Computed values

Formula & Symmetry & System & Theory & Remark & Highest zone-center phonon frequency [cm-1] \\
\hline
Hf2 N1 Zn1 & R-3m, No. 166 & under biaxial strain of +1.2% in the (0001) plane & DFT (r2SCAN) & without LO-TO splitting & 515 \\
YScV2O8 & I-4 & -1.5% biaxial strain in the (001) plane & DFT-PBEsol & without LO-TO splitting & 840 \\
Ga1 Hf1 Ni2 & Fm-3m, No. 225 & - & DFT (LDA) & without LO-TO splitting & 201 \\
BaThF6 & Fm-3m & - & PET-MAD-S 1.6 (machine-learned potential) & without LO-TO splitting & 573 \\
Ag1 Cl6 Ge1 K1 & F-43m, No. 216 & - & vdW-DF & without LO-TO splitting & 292 \\
spinel nickel germanate & - & pressurized to 12 GPa & rigid-ion Morse (force field) & without LO-TO splitting & 957 \\
P2 Se1 Te1 Ti2 & Imm2, No. 44 & cell parameters taken from Zr2P2TeSe & DFT (r2SCAN) & without LO-TO splitting & 435 \\
C1 Mo2 N1 Ta2 & Pm, No. 6 & - & DFT-PBEsol & without LO-TO splitting & 688 \\
Cl3 Si1 & R-3, No. 148 & pressurized to 6 GPa & optPBE-vdW & without LO-TO splitting & 634 \\
Ir1 Ni2 Y3 & P4/mmm, No. 123 & - & MACE-MPA-0 (machine-learned potential) & without LO-TO splitting & 170 \\
Au2 K1 Rb1 S1 Se1 & Amm2, No. 38 & under biaxial strain of -1% in the (001) plane & DFT (r2SCAN) & without LO-TO splitting & 323 \\
Ge1 Pd1 Si1 V1 & Pmn21, No. 31 & - & DFT (r2SCAN) & without LO-TO splitting & 382 \\
magnesium boron nitride (Mg3BN3) & P4/mmm, No. 123 & uniaxial strain ∥ [110]: +1.2% & DFT (r2SCAN) & without LO-TO splitting & 1775 \\
Al1 As2 In2 N1 & P3m1, No. 156 & cell parameters taken from In2AlNSb2 & DFT (r2SCAN) & without LO-TO splitting & 607 \\
Ti2PtAl3 & P3m1 & - & DFT (r2SCAN) & without LO-TO splitting & 363 \\
cubic BaFeO3 & Pm-3m & +1.2% biaxial strain in the (111) plane & DFT-PBEsol & without LO-TO splitting & 441 \\